Crystal & Theory & log10 p (cm^-3) & Compensating charge density (log10 of the value in cm⁻³) & Common logarithm of the solubility per cubic centimeter & Dopant supersaturation [eV] \\
\hline
aluminum-doped zinc-blende SiC (N_Al = 10^18.05 cm⁻³, T$_{growth}$ = 1400 °C, anion share = 1) & VASP (PBEsol with hybrid band edges) & 17.96 & 13.81 & 18.99 & -0.529 \\